A substitutional Au impurity at the Cu site (Au_Cu) (site 3 of 3) in AgCu3Zn4 (space group P4/mmm, tetragonal) (1 in 12) was studied in DFT-PBEsol, where its density of states N(E) averaged over approximately EF ± 0.4 eV equals 0.254 states/eV per atom.

Within DFT-HSE06, a neutral interstitial F atom (F_i) in ordered Li3As0.5Sb0.5 (space group P-6m2, hexagonal) (24-atom cell) is found to have a calculated largest eigenvalue gap in the neighborhood of the Fermi level of 0.992 eV and a calculated E_LUMO − E_HOMO of 0.000 eV.

Within DFT-r2SCAN, a neutral P vacancy in Ba2Ca2PBiO (space group I4mm) (35-atom cell, from the pure elements) is found to have a defect formation energy of 4.03 eV.

A substitutional Mg impurity at the W site (Mg_W) in hexagonal WC (2.78% Mg) was studied in DFT-PBEsol, where its density of states N(E) averaged over approximately EF ± 0.4 eV equals 0.224 states/eV per atom.

Within DFT-PBEsol, a (110)-oriented surface of MgTiAu4 (space group P4/mmm, tetragonal) (7.2 Å film) is found to have a WF of 4.50 eV.

Within rMS-RPBEl, a thin (001)-oriented layer of KNaZnSe2 (about 8 Å thick (on the ordered crystal's own axes), with Te for the outermost Se) is found to have an E_vac − E_VBM of 4.70 eV.

Within DFT-HSE06, Hg substituting for Ga (site 1 of 3) in In4Ga3AlSb8 (space group Pm) (1 in 6) (remark: doubtful: it includes the strain energy of another functional's geometry) is found to have a substitutional energy of 0.89 eV.

BaMg5Pt2 (space group Immm, orthorhombic) was studied in PET-OMat-S (machine-learned potential) (remark: without LO-TO splitting), where its highest-frequency Γ mode without LO–TO splitting equals 319 cm^-1.

Ti6PtTe2 (space group P-62m) was studied in DFT-r2SCAN, where its atomic volume equals 18.1 Å^3/atom.

A neutral Se monovacancy (V_Se) (next to 3 Sn) in TaSn3S4Se4 (space group P2/m, monoclinic) (24-atom cell, from the pure elements) was studied in DFT (LDA) (remark: doubtful: it includes the strain energy of another functional's geometry), where its defect formation energy equals 1.61 eV.

Within DFT (LDA), Zr3InC (space group C2/m) is found to have a density of states N(E) averaged over approximately EF ± 0.2 eV of 0.476 states/eV per atom.

RuCu2Al6 (space group P-3m1, trigonal) was studied in DFT-HSE06, where its density of states N(E) averaged over approximately EF ± 0.4 eV equals 0.322 states/eV per atom.

An atomically thin sheet of VSb3Se8 (space group R-3m, rhombohedral) (1 layer) was studied in rVV10, where its formation enthalpy equals -0.15 eV/atom.

Nb substituting for Ge in stannite Cu2ZnGeS4 (space group I-42m) (1 in 5) was studied in PBEsol+DMFT, where its largest local d moment surviving at long times in the paramagnet equals 0.932 μ_B and its largest instantaneous d-shell magnetic moment equals 1.764 μ_B.

Within DFT-PBEsol, a substitutional Mn impurity at the Nb site (Mn_Nb) in wolframite-type ScNbO4 (space group P2/c, monoclinic) (1 in 4) is found to have a total magnetic moment per cell of 2 μ_B and a maximum site-projected spin moment of 1.704 μ_B.

Within DFT-PBEsol, Cu2HgSiS4 (space group I-42m) is found to have a bulk modulus of 85 GPa.

Within PET-OMAD-S (machine-learned potential), a neutral N monovacancy (V_N) (next to 2 N, 3 Ti and 3 Zr) in HfZr2TiN4 (space group P3m1, trigonal) (32-atom cell, from the pure elements) is found to have a defect formation energy of 2.96 eV.

Within PET-OMat-S (machine-learned potential), a neutral Au monovacancy (V_Au) (next to 8 Au and 4 Zn) in Au5Ag4Zn4 (space group P-1, triclinic) (26-atom cell, from the pure elements) is found to have a defect formation energy of 0.52 eV.

Within DFT-r2SCAN, Fe2Pt4Pd3 (space group C2/m, monoclinic) (remark: doubtful: it includes the strain energy of another functional's geometry) is found to have a formation enthalpy of -0.21 eV/atom.

A (010)-oriented surface of Sc2ZrNiAu2Al3 (space group Amm2, orthorhombic) (12.5 Å film) was studied in DFT-HSE06, where its WF equals 3.84 eV.

Within HSE06+D3(BJ), Sc substituting for Ta in TaNb2MoS8 (space group P-6m2) (1 in 4) is found to have a density of states N(E) averaged over approximately EF ± 0.4 eV of 0.166 states/eV per atom, a near-EF spin polarization of -52.55 % and a maximum site-projected spin moment of 0.630 μ_B.

Within HSE06+D3, a sheet of ZrSe2 (space group R-3m) (1 layer) is found to have a mean distance to the closest neighbouring atom of 2.687 Å, a separation of the outermost nuclei along the surface normal of 3.131 Å and a cell parameter a of 3.782 Å.

Within optB86b-vdW, a substitutional B impurity at the C site (B_C) (next to 1 Si and 3 Ti) in WTiSi3C5 (space group P3m1, trigonal) (1 in 20) (remark: doubtful: the cells may differ in a second way, such as a distortion that only some of them made, so their differences needn't come from the stated change) is found to have a density of states N(E) averaged over approximately EF ± 0.4 eV of 0.246 states/eV per atom.

Within DFT-HSE06, the (010) surface of LiCdInSe3 (space group Cm) (4.2 Å film) is found to have an E_vac − E_VBM of 6.60 eV.

Within r²SCAN+SOC, TaPd (space group P4/nmm, tetragonal) is found to have an atomic volume of 16.4 Å^3/atom.

Within PET-OMat-S (machine-learned potential), BaZn2Bi2 (space group P-3m1) is found to have a frequency of the lowest Γ-point optical mode (negative values denote imaginary frequencies) of 30.30 cm^-1.

Within PBEsol+U, a neutral O monovacancy (V_O) (10-fold site) in CaPuO4 (space group R-3m, rhombohedral) (24-atom cell) (remark: doubtful) is found to have a density of states N(E) averaged over approximately EF ± 0.4 eV of 0.163 states/eV per atom and a near-EF spin polarization of 99.59 %.

Within DFT-r2SCAN, NbW3Co2Ni2Ge4 (space group Pm, monoclinic) is found to have a density of states N(E) averaged over approximately EF ± 0.4 eV of 0.599 states/eV per atom and a mixing energy relative to NbW3Ni4Ge4 and NbW3Co4Ge4 in the Pm structure of 11.21 meV per atom.

Within vdW-DF2, a neutral As-on-Sb antisite (site 1 of 3) in In2Al2AsSb3 (space group P3m1) (32-atom cell) is found to have a calculated E_LUMO − E_HOMO of 0.000 eV.

Within DFT-PBEsol, a (010)-oriented surface of Sn5Se4 (space group P2_1/c, monoclinic) (11.4 Å film) (remark: doubtful: the gap is so narrow that the bands may be crossed or inverted) is found to have a calculated direct gap Eg,dir of 0.233 eV.

Within DFT-r2SCAN, a neutral Zr-on-Mo antisite defect (Zr_Mo) in Ti2Zr2MoC5 (space group R3m, rhombohedral) (40-atom cell, from the pure elements) is found to have a defect formation energy of -1.81 eV.

Within DFT-r2SCAN, a substitutional Hf impurity at the Sc site (Hf_Sc) (next to 12 Co, 1 Sc and 3 Zr) in Sc3ZrCo8 (space group R3m, rhombohedral) (1 in 9) is found to have a density of states N(E) averaged over approximately EF ± 0.4 eV of 1.237 states/eV per atom.